Simulation summary

At the HSE06 level, triiron boride (Fe$_3$B) (Pnma) (under uniaxial strain of +0.5% in the [001] direction) (remark: doubtful) shows a mean atomic volume of 10 A^3/atom.
According to MVS, MgBi$_2$N (P6$_3$/mmc) (remark: doubtful) has an electronic DOS in a window of about ±0.2 eV centered on the Fermi energy of 0.382 states/eV per atom.
At the GFN1-xTB (tight binding) level, Ag$_2$HgBr$_2$I$_2$ (P1) (remark: without LO-TO splitting) shows an ω$_{max}$(Γ) of 161 cm-1.
At the PET-MAD-S 1.6 (machine-learned potential) level, Zn$_3$Se$_2$Te (I-4m2) (remark: without LO-TO splitting) shows an ω$_{max}$(Γ) of 217 cm-1.